α-cristobalite SiO₂(101) slab with single (Q3) silanols at a coverage of 4.9 nm⁻², O atom (in C3H9OSi; bonded to C and Si; accepting an H bond from O) of the adsorbed product of the step O-SiMe3* + H2O2 → O-SiMe2(OMe)* + H2O (earlier: SiMe3(NMe2) binds at O-H and loses NMe2 as HNMe2), coverage 0.61 × 10¹⁴ cm⁻² by r²SCAN on r²SCAN+rVV10 geometries (remark: the product may have lower forms) -> Bader charge on O in the ground state -1.38 e, Bader charge of O with the core hole (hole charge included) -0.78 e, Bader electrons gained by the adsorbate upon core-hole creation (overestimates the charge transfer) 0.10